DFT results

LAK on r2SCAN geometries run on InGaZnO4 in a low-density amorphous state at 5.53 g/cm³, In atom (bonded to 5 O and 1 H; to 6 O without the defect; 1.95 Å from the defect) at an O vacancy holding one H (charge -1; as H on metal; the missing O was bonded to 2 In and 1 Zn; nearest metals In at 2.0 Å, In at 2.1 Å, Zn at 2.7 Å, Zn at 3.5 Å and In at 3.6 Å) (remark: such values missed their lab check, which had only other elements; a learned potential made the glass; it may ionize in a larger cell; metals trap two of the electrons, and in HSE06 such forms are almost never as stable as charge +1) finished: C_Q(¹¹⁵In) = 247 MHz